At the PBEsol level, La2CdMoO6 (space group R-3) shows a ΔEf of -2.50 eV per atom.
According to PBE+D4, CsTlBr3 (space group Pm-3m) (-1.5% uniaxial strain along [110]) has a near-Fermi-level density of states (DOS, window half-width ≈ 0.2 eV) of 0.231 states/eV per atom, a strain energy of 0.488 meV per atom and a uniaxial stress (+ tensile, − compressive) of -0.272 GPa.
At the PBE level, ScSr2TaO6 (space group Pmm2, orthorhombic) (+1.5% [100] uniaxial strain, lateral dimensions fixed) shows a mean nearest-neighbour distance of 2.142 Å and a shortest center-to-vertex distance in the Ta coordination polyhedron of 1.957 Å.
According to LDA, InGaAl2O6 (space group P-3m1) has an electron band mass of 0.30 m_0.
At the Stillinger-Weber (force field) level, sphalerite-type cadmium(II) telluride (+3.6% [001] uniaxial strain, lateral dimensions fixed) shows a frequency of the lowest Γ-point optical mode (negative values denote imaginary frequencies) of 163.1 1/cm.
At the PW91 level, BAl3C3 (space group P6_3/mmc, hexagonal) shows a near-Fermi-level density of states (DOS, window half-width ≈ 0.4 eV) of 0.057 states/eV per atom.
At the PBEsol level, LaYHf2O7 (space group Imma, orthorhombic) ((100)-plane biaxial strain: -0.5%) shows a V/N of 13.2 Å³/atom.
According to PBEsol, a two-dimensional structure of BiSbSe2Te has an ionisation energy of 5.71 eV.
According to MACE-MPA-0 (machine-learned potential), BaLi9Co2 (space group P6/mmm, hexagonal) has a compression modulus of 18 GPa.
At the rVV10 level, AlGa (space group P4/mmm, tetragonal) shows a near-Fermi-level density of states (DOS, window half-width ≈ 0.2 eV) of 0.400 states/eV per atom and an average Fermi velocity of 14.47 10⁵ m/s.
According to PBEsol, Sr2HfNbO6 (space group Pmmm, orthorhombic) has a near-Fermi-level density of states (DOS, window half-width ≈ 0.2 eV) of 0.222 states/eV per atom.
According to PBE+D3(BJ), InGaSeTe (space group R3m, rhombohedral) ((0001)-plane biaxial strain: -1.5%) has a unit cell dimension a of 3.999 Å, a unit cell dimension c of 25.11 Å, a mass density of 5.603 g/cm^3, a mean nearest-neighbour distance of 2.637 Å, a shortest center-to-vertex distance in the Se coordination polyhedron of 2.656 Å and a maximum distance from Se to its first-shell neighbors of 2.656 Å.